According to HSE06 + transition-state theory with r²SCAN prefactors, hydrogen interstitial defect in a-In-W-O, In/W = 14/1 (156-atom sample no. 1) (remark: a learned potential made the glass; the activation energy is too high, to judge by measurements) has a log₁₀ Dq (cm² s⁻¹), q = +1, at 100 °C of -19.1, a log₁₀ Dq (cm² s⁻¹), q = +1, at 200 °C of -15.4, a log₁₀ Dq (cm² s⁻¹), q = +1, at 300 °C of -13.1 and a log₁₀ Dq (cm² s⁻¹), q = +1, at 400 °C of -11.4.
According to r²SCAN + transition-state theory, vacant O site in amorphous Ga–Zn oxide (Ga:Zn = 1:1) (162-atom sample no. 1) (remark: a learned potential made the glass; not checked against measurements) has a log₁₀ Dq (cm² s⁻¹), q = +2, at 100 °C of -24.5, a log₁₀ Dq (cm² s⁻¹), q = +2, at 200 °C of -19.4, a log₁₀ Dq (cm² s⁻¹), q = +2, at 300 °C of -16.0 and a log₁₀ Dq (cm² s⁻¹), q = +2, at 400 °C of -13.7.
At the r²SCAN + transition-state theory level, interstitial hydrogen in amorphous indium gallium zinc oxide (In:Ga:Zn = 1:2:1) (171-atom sample no. 2) (remark: a learned potential made the glass; the activation energy is too high, to judge by measurements) shows a log₁₀ Dq (cm² s⁻¹), q = +1, at 100 °C of -20.0, a log₁₀ Dq (cm² s⁻¹), q = +1, at 200 °C of -16.1, a log₁₀ Dq (cm² s⁻¹), q = +1, at 300 °C of -13.6 and a log₁₀ Dq (cm² s⁻¹), q = +1, at 400 °C of -11.8.
At the HISS + transition-state theory with r²SCAN prefactors level, hydrogen interstitial defect in a-Ga-Zn-O, Ga/Zn = 1/2 (156-atom sample no. 4) (remark: a learned potential made the glass; the activation energy is too high, to judge by measurements) shows a log₁₀ D_eff (cm² s⁻¹) at 100 °C, accounting for trapping in charge state -1, with the Fermi level at the conduction-band minimum of -21.4, a log₁₀ D_eff (cm² s⁻¹) at 200 °C, accounting for trapping in charge state -1, with the Fermi level at the conduction-band minimum of -17.2, a log₁₀ D_eff (cm² s⁻¹) at 300 °C, accounting for trapping in charge state -1, with the Fermi level at the conduction-band minimum of -14.4 and a log₁₀ D_eff (cm² s⁻¹) at 400 °C, accounting for trapping in charge state -1, with the Fermi level at the conduction-band minimum of -12.4.
At the r²SCAN + transition-state theory level, interstitial hydrogen in amorphous indium gallium zinc oxide (In:Ga:Zn = 3:1:1) (168-atom sample no. 2) (remark: a learned potential made the glass; the activation energy is too high, to judge by measurements) shows a log₁₀ Dq (cm² s⁻¹), q = +1, at 100 °C of -18.1, a log₁₀ Dq (cm² s⁻¹), q = +1, at 200 °C of -14.6, a log₁₀ Dq (cm² s⁻¹), q = +1, at 300 °C of -12.3 and a log₁₀ Dq (cm² s⁻¹), q = +1, at 400 °C of -10.8.
At the DD-PBE0 + transition-state theory with r²SCAN prefactors level, hydrogen interstitial defect in a-In-Ga-O, In/Ga = 2/1 (180-atom sample no. 2) (remark: a learned potential made the glass; the activation energy is too high, to judge by measurements) shows a log₁₀ Dq (cm² s⁻¹), q = +1, at 100 °C of -16.9, a log₁₀ Dq (cm² s⁻¹), q = +1, at 200 °C of -13.6, a log₁₀ Dq (cm² s⁻¹), q = +1, at 300 °C of -11.5 and a log₁₀ Dq (cm² s⁻¹), q = +1, at 400 °C of -10.1.
At the HSE06 + transition-state theory with r²SCAN prefactors level, an O vacancy in amorphous In-Ga-Zn oxide (In:Ga:Zn = 4:1:1) (174-atom sample no. 3) (remark: a learned potential made the glass; not checked against measurements) shows a log₁₀ D_eff (cm² s⁻¹) at 100 °C, accounting for trapping in charge state 0, with the Fermi level at the conduction-band minimum of -15.9, a log₁₀ D_eff (cm² s⁻¹) at 200 °C, accounting for trapping in charge state 0, with the Fermi level at the conduction-band minimum of -13.0, a log₁₀ D_eff (cm² s⁻¹) at 300 °C, accounting for trapping in charge state 0, with the Fermi level at the conduction-band minimum of -11.1 and a log₁₀ D_eff (cm² s⁻¹) at 400 °C, accounting for trapping in charge state 0, with the Fermi level at the conduction-band minimum of -9.9.
At the HSE06 (relaxed in HSE06) + transition-state theory with r²SCAN prefactors level, oxygen vacancy in amorphous In–Ga–Zn–O (In:Ga:Zn = 1:4:1) (174-atom sample no. 6) (remark: a learned potential made the glass; not checked against measurements; the highest saddle's energy is only estimated) shows a log₁₀ Dq (cm² s⁻¹), q = +2, at 100 °C of -23.8, a log₁₀ Dq (cm² s⁻¹), q = +2, at 200 °C of -19.1, a log₁₀ Dq (cm² s⁻¹), q = +2, at 300 °C of -16.0 and a log₁₀ Dq (cm² s⁻¹), q = +2, at 400 °C of -13.8.
According to HSE06 (relaxed in HSE06) + transition-state theory with r²SCAN prefactors, hydrogen interstitial defect in a-In-Ga-O, In/Ga = 3/1 (180-atom sample no. 2) (remark: a learned potential made the glass; the activation energy is too high, to judge by measurements) has a log₁₀ Dq (cm² s⁻¹), q = +1, at 100 °C of -17.3, a log₁₀ Dq (cm² s⁻¹), q = +1, at 200 °C of -14.1, a log₁₀ Dq (cm² s⁻¹), q = +1, at 300 °C of -11.9 and a log₁₀ Dq (cm² s⁻¹), q = +1, at 400 °C of -10.4.
According to DD-PBE0 + transition-state theory with r²SCAN prefactors, low-density amorphous InGaZnO4 (4.75 g/cm³) with an O vacancy (mean over samples) (remark: a learned potential made the glass; not checked against measurements) has a log₁₀ D_eff (cm² s⁻¹) at 100 °C, accounting for trapping in charge state 0, with the Fermi level at the conduction-band minimum of -45.1, a log₁₀ D_eff (cm² s⁻¹) at 200 °C, accounting for trapping in charge state 0, with the Fermi level at the conduction-band minimum of -35.8, a log₁₀ D_eff (cm² s⁻¹) at 300 °C, accounting for trapping in charge state 0, with the Fermi level at the conduction-band minimum of -29.7 and a log₁₀ D_eff (cm² s⁻¹) at 400 °C, accounting for trapping in charge state 0, with the Fermi level at the conduction-band minimum of -25.4.
At the r²SCAN + transition-state theory level, oxygen vacancy in amorphous Ga2O3 (180-atom sample no. 4) (remark: a learned potential made the glass; not checked against measurements; corrected for the glass's own relaxation; a lower path may be missing) shows a log₁₀ D_eff (cm² s⁻¹) at 100 °C, accounting for trapping in charge state 0, with the Fermi level at the conduction-band minimum of -25.0, a log₁₀ D_eff (cm² s⁻¹) at 200 °C, accounting for trapping in charge state 0, with the Fermi level at the conduction-band minimum of -19.9, a log₁₀ D_eff (cm² s⁻¹) at 300 °C, accounting for trapping in charge state 0, with the Fermi level at the conduction-band minimum of -16.7 and a log₁₀ D_eff (cm² s⁻¹) at 400 °C, accounting for trapping in charge state 0, with the Fermi level at the conduction-band minimum of -14.4.
According to HSE06 (relaxed in HSE06) + transition-state theory with r²SCAN prefactors, hydrogen interstitial in a-In2O3 (180-atom sample no. 4) (remark: a learned potential made the glass; the activation energy is too high, to judge by measurements) has a log₁₀ Dq (cm² s⁻¹), q = +1, at 100 °C of -18.1, a log₁₀ Dq (cm² s⁻¹), q = +1, at 200 °C of -14.5, a log₁₀ Dq (cm² s⁻¹), q = +1, at 300 °C of -12.2 and a log₁₀ Dq (cm² s⁻¹), q = +1, at 400 °C of -10.5.